First-principles data

RbAg2PO4 (I-42m, No. 121) by TASK -> theoretical band gap E_g 2.56 eV